With r2SCAN+U+rVV10, we obtain for Cr18Si5O33(CH3)5(BO3) in P3 a density ρ of 3.26 g/cm³ and a decomposition energy ΔE_d (compound minus competing phases) of 46 meV atom⁻¹.